First-principles data

MgLa2WO6 (R-3, No. 148) (+3.6% (11-20) biaxial strain) was studied in MS2, where its density of states within about 0.2 eV of the Fermi level equals 0.357 states/eV per atom.

Within r²SCAN, Sc3Ta3Bi2 (Amm2) (at 2 GPa) is found to have a density of states within about 0.2 eV of the Fermi level of 0.886 states/eV per atom.

MnFeAlAs (P21) was studied in WC, where its density of states within about 0.2 eV of the Fermi level equals 0.582 states/eV per atom, its spin polarisation near the Fermi level equals -58.92 % and its largest spin moment on one atom equals 2.042 μB.

Co2Cu3 (R-3m, No. 166) (-0.5% (0001) biaxial strain) was studied in PBE, where its density of states within about 0.2 eV of the Fermi level equals 0.852 states/eV per atom, its spin polarisation near the Fermi level equals -60.36 %, its largest spin moment on one atom equals 1.660 μB, its energy relative to the unstrained cell equals 0.678 meV/atom and its mean in-plane stress, positive in tension equals -1.935 GPa.

ZrNiAl (P-62m, No. 189) (fixed YNiAl cell) was studied in WC, where its density of states within about 0.2 eV of the Fermi level equals 0.818 states/eV per atom.

LaMnAl2 (P4/mmm) was studied in PBEsol, where its density of states within about 0.2 eV of the Fermi level equals 0.908 states/eV per atom, its mean Fermi velocity equals 2.674 10⁵ m/s, its spin polarisation near the Fermi level equals -17.95 % and its largest spin moment on one atom equals 1.381 μB.

TaW3 (P2/m) was studied in PBE, where its density of states within about 0.2 eV of the Fermi level equals 0.348 states/eV per atom and its mean Fermi velocity equals 7.511 10⁵ m/s.

Within PW91, HfZrPtP (P21/m) (on the lattice of HfZrNiP) is found to have a density of states within about 0.2 eV of the Fermi level of 0.453 states/eV per atom.

YbZrS2F2 (P4mm) (on the lattice of EuZrS2F2) was studied in PBEsol (remark: doubtful), where its density of states within about 0.2 eV of the Fermi level equals 0.082 states/eV per atom.

CsGaOS (Pmm2, No. 25) (fixed CsInOS cell) was studied in PW91 (remark: doubtful), where its density of states within about 0.2 eV of the Fermi level equals 0.081 states/eV per atom.

Within r²SCAN, BaSrNb2O6 (P4/mmm, No. 123) (remark: doubtful) is found to have a density of states within about 0.2 eV of the Fermi level of 0.249 states/eV per atom.

Within PBE+D3(BJ), BiS2 (P6_3/mmc, No. 194) is found to have a density of states within about 0.2 eV of the Fermi level of 0.839 states/eV per atom and an energy relative to the C2/m structure of 383.1 meV/atom.

Within PBE, Li4Mg2PbSn (R-3m, No. 166) is found to have a density of states within about 0.2 eV of the Fermi level of 0.230 states/eV per atom.

Within LDA, CsNbSe3 (Pm-3m) is found to have a density of states within about 0.2 eV of the Fermi level of 0.442 states/eV per atom.

LaNi2SnSi (I4mm, No. 107) was studied in PBEsol, where its density of states within about 0.2 eV of the Fermi level equals 0.757 states/eV per atom.

Within revPBE+SOC, Au3Cu3Sn2 (P-6m2, No. 187) (+2% (0001) biaxial strain) is found to have a density of states within about 0.2 eV of the Fermi level of 0.288 states/eV per atom.